DFT results

WC gives a slab cut parallel to the (110) plane of CrMo (about 10 Å thick) a theoretical band gap of 0.0 eV.
optB88-vdW predicts that Br replacing Se (Br_{Se}) (next to 1 Ag and 3 Pt) in AgPt2Se4 [P2/m] (1 in 16) (remark: doubtful: it includes the strain energy of another functional's geometry) has a substitution energy of 0.5 eV.
DFT-HSE06 predicts that the (100) surface of PbHg4Se5 [Imm2] (4.4 Å film) has a theoretical smallest direct gap of 2.379 eV.
DFT-r2SCAN predicts that Sc replacing Mg (Sc_{Mg}) in MgAs2 [I4122] (1 in 8) has a lattice constant a of 7.976 Å, a lattice constant c of 4.560 Å, a mean distance from the doped site to its 4 nearest neighbours of 2.692 Å and a change in volume per atom of -0.145 %.
DFT-HSE06 gives F replacing O (F_{O}) in Sn2La6NO [Fm-3m] (1 in 4) a density of states within about 0.4 eV of the Fermi level of 0.638 states/eV per atom.
r2SCAN+D3(BJ)-ATM gives W replacing In (W_{In}) in CuAu-ordered copper indium disulfide [P-4m2] (1 in 8) a net spin moment of the cell of 1 μB and a largest spin moment on one atom of 0.602 μB.
SevenNet-0 (machine-learned potential) predicts that FeCrVSi [F-43m] (remark: without LO-TO splitting) has a highest zone-center phonon frequency of 260 cm⁻¹.
DFT-PBEsol gives Sc substituting for Ca in a sheet of CaS2O6 (1 in 4) a substitution energy of 2.3 eV.
DFT-HSE06 predicts that a neutral vacant Zr site (Va_{Zr}) (site 2 of 2) in TiZr2Pb3O9 [P3m1] (30-atom cell) (remark: doubtful: the moment doesn't fit the electron count, so bands are partly filled on this k-mesh) has a theoretical widest gap near the Fermi level of 1.354 eV, a theoretical gap between filled and empty levels of 0.000 eV, a net spin moment of the cell of 3.5 μB and a largest spin moment on one atom of 0.893 μB.
DFT-r2SCAN predicts that In replacing Si (In_{Si}) (site 3 of 3) in Ta3Ti3Si4 [C2] (1 in 12) has a substitution energy of 2.7 eV.
MS-B86bl predicts that a neutral Mo vacancy in Ti2MoAl [P4/mmm] (32-atom cell) has a density of states within about 0.4 eV of the Fermi level of 0.754 states/eV per atom.
r2SCAN+SOC predicts that a (110) slab of InCu2Hf [Fm-3m] (8.9 Å film) has a work function of 4.6 eV.
PET-OMat-S (machine-learned potential) gives Cu3Ni2RhCo [P21/m] a shear modulus (Hill average) of 72.88 GPa, a Young's modulus (Hill average) of 188.3 GPa, a highest zone-centre vibration of the computed cell of 279.4 cm⁻¹, an energy of mixing from Co2Ni2Cu3 and Rh2Ni2Cu3 in the R-3m structure of -2.980 meV/atom, a Poisson's ratio (Hill average) of 0.292 and a longitudinal speed of sound in a polycrystal of 5.119 km/s.
DFT-HSE06 gives the (110) surface of W6Ag [C2/m] (8.1 Å film) a work function of 4.0 eV.
rev-vdW-DF2 gives Zr2HfSe3S3 [Cm] (remark: doubtful) a mean electron effective mass of 0.52 electron masses.
DFT-r2SCAN gives Bi3NaO4Br2 [Amm2] a volume of 20 Å³ per atom.
rVV10 gives Br replacing Se (Br_{Se}) (site 3 of 7) in Al3Ga5TeSe7 [P3m1] (1 in 21) (remark: doubtful) a net spin moment of the cell of 0.500 μB and a largest spin moment on one atom of 0.029 μB.
r2SCANh predicts that vanadium replacing Cr in bichromate of potash (K2Cr2O7) [C2/c] (1 in 8) has a theoretical widest gap near the Fermi level of 2.337 eV, a theoretical gap between filled and empty levels of 2.337 eV, a net spin moment of the cell of 1 μB and a largest spin moment on one atom of 0.723 μB.
DFT (LDA) gives I replacing Te (I_{Te}) (6-fold site) in Bi2Te3-type indium sesquitelluride (1 in 21) (remark: doubtful: the result may owe much to the strain of another method's geometry) a density of states within about 0.4 eV of the Fermi level of 0.191 states/eV per atom.
rev-vdW-DF2 predicts that Ta replacing In (Ta_{In}) (7-fold site) in In7Pd3 [Im-3m] (1 in 28) (remark: doubtful: it includes the strain energy of another functional's geometry) has a substitution energy of 2.3 eV.
r2SCAN+rVV10 gives a (11-20) slab of SnPb4SeTe4 [R-3m] (9.0 Å film) a surface energy of 0.4 J/m².
vdW-DF2 predicts that a (110) slab of ZnCdS2 [Pna21] (10.3 Å film) has an ionization potential of 6.2 eV.
MACE-MPA-0 (machine-learned potential) gives Co4TaTi5 [P4/mmm] a shear modulus (Hill average) of 39.31 GPa, a Young's modulus (Hill average) of 109.0 GPa, an elastic constant C11 of 209.4 GPa, an elastic constant C12 of 138.3 GPa, an elastic constant C13 of 142.8 GPa and an elastic constant C33 of 183.5 GPa.
r2SCAN+rVV10 predicts that Ga2IrCr [Fm-3m] has a density of states within about 0.4 eV of the Fermi level of 0.371 states/eV per atom, a spin polarisation near the Fermi level of 56.34 % and a largest spin moment on one atom of 3.374 μB.